Computed values

monoclinic PmNdLi₂Se₄ [P2/m]
functional: hybrid DFT (HSE06)
remark: 4f levels left out
calculated direct band gap: 2.13 eV

tetragonal Na₄OIBr [I4mm]
functional: hybrid DFT (HSE06)
calculated direct band gap: 3.56 eV
calculated SOC-corrected band gap: 3.52 eV
calculated smallest direct gap including spin–orbit coupling (SOC): 3.52 eV

monoclinic TaRaF₇ [P2₁/m]
functional: hybrid DFT (HSE06)
calculated direct band gap: 8.07 eV
calculated SOC-corrected band gap: 7.95 eV
calculated smallest direct gap including spin–orbit coupling (SOC): 8.03 eV

monoclinic AmCrSr₂O₆ [P2₁/c]
functional: hybrid DFT (HSE06)
calculated direct band gap: 1.84 eV

triclinic Al₂CaSi₆O₁₆ [P1]
functional: hybrid DFT (HSE06)
calculated direct band gap: 6.40 eV
calculated SOC-corrected band gap: 6.40 eV

monoclinic VTiAgO₅ [C2/c]
functional: hybrid DFT (HSE06)
calculated direct band gap: 2.85 eV
calculated SOC-corrected band gap: 2.74 eV

monoclinic VLiRb₂Cl₆ [C2/m]
functional: hybrid DFT (HSE06)
calculated direct band gap: 2.93 eV

monoclinic TcPbF₆ [C2/m]
functional: hybrid DFT (HSE06)
calculated direct band gap: 4.38 eV